Computed values

compound, case, theory, remark, vertical emission energy if radiative (electron capture at charge +1) [eV]
monoclinic HfO₂, "Sr substitutional on Hf next to the H interstitial, total spin moment of 0 μB in the +1 charge state and 1 μB in the 0 charge state", DD-r2SCAN, one charge is never the lowest (negative U); such values missed their lab check, 0.90